Simulation summary

crystal & case & method & remark & result \\
\hline
clean rutile-type GeO$_{2}$(110) & etch step *GeBr2 + HBr(g) → *GeBr2-Br + H (on 1 O) (HBr splitting its H-Br bond; once the site has reacted with 2 HBr), 1.07 nm² surface cell & RPBE//r2SCAN+rVV10 & not checked against measurements; an adsorbed atom ends beneath the surface; other bonds change too; sensitive to the slab's thickness & energy of the same dissociation relative to the separated reactants, product in its lowest-energy structure found even if bonded otherwise than in the equation -0.79 eV \\
monolayer h-BN & etch step F2(g) → F (near the surface, with no covalent bond to it) + F (on 1 B) (F2 breaking its F-F bond), 1.35 nm² cell & rev-vdW-DF2//r2SCAN+rVV10 & not checked against measurements & energy of the same dissociation relative to the separated reactants, product in its lowest-energy structure found even if bonded otherwise than in the equation -1.25 eV \\
clean ($\bar{1}$11)-oriented slab of monoclinic ZrO$_{2}$ & etch step SF6(g) → F (on 1 Zr) + F (on 2 Zr) + SF4 (on 1 Zr), where the SF4 is held only through its F, with no bond from its S to the surface (SF6 breaking its S-F bond), 1.33 nm² surface cell & rev-vdW-DF2//r2SCAN+rVV10 & not checked against measurements & overall reaction energy of the same dissociative step from non-interacting reactants to the most stable final state found (which may not be bonded as written) -1.81 eV \\